- AgCd3InTeSe4 (Cm), (510) surface: r2SCAN+rVV10 surface energy 0.45 J/m^2
- CuBa$_{10}$B$_5$N$_{12}$ (P4/mmm, #123): DFT-r2SCAN net magnetic moment μ 0.00 μ_B/atom
- In$_4$Cd$_7$CuAg$_4$Se$_{15}$I (P1, #1), (0 1 0) face: DFT-r2SCAN surface energy 0.34 J/m^2
- Nb$_2$Zr$_2$Si$_4$Sb$_2$SeS (P4mm, #99): DFT-r2SCAN theoretical density 6.39 g/cc, energy above the convex hull of competing phases 19 meV per atom, E$_{coh}$ per atom 5.31 eV atom⁻¹, total density of states (TDOS) at E$_F$ 0.16 per eV per atom
- wurtz-stannite MgCu$_2$SiSe$_4$: DFT-HSE06 formation enthalpy -0.69 eV atom⁻¹
- Mn$_3$CaO$_4$ (Pm-3m, #221): r2SCAN+U formation enthalpy -2.27 eV atom⁻¹
- MgCaBaH$_6$ (R3, #146): an estimate of Ce³⁺'s light (r2SCAN+U ΔSCF and a learned potential's force constants) (remark: in a strongly distorted host) Ce(III) luminescence Stokes shift (est.) 0.53 eV, estimated spectral width of each of the two luminescence bands of trivalent cerium at room temperature 368 meV
- C$_{32}$H$_{34}$BO$_4$N (P1, #1), (1 -1 0) face: r2SCAN+D4 surface energy 0.14 J/m^2
- TiCsS$_2$ (Immm, #71): DFT-r2SCAN (remark: the magnetic order is undecided) maximum on-site magnetic moment 0.71 μ_B, magnetisation μ$_{0M}$ 0.00 T, ferromagnetic stabilization energy relative to the lowest competing magnetic order -0.9 meV per magnetic atom
- Mn2GeO4 (Pnma): r2SCAN+U theoretical density 4.78 g/cc, energy above the convex hull of competing phases -23 meV per atom; vs observed: density = 4.79 g/cm³ (α, olivine type, X-ray density)
- Au$_2$PdZr (Pmmn, #59): DFT-r2SCAN net magnetic moment μ 0.00 μ_B/atom
- CrPdO$_2$ delafossite, neutral missing oxygen atom: DFT-r2SCAN change in net spin moment caused by a single vacancy 0.02 μ_B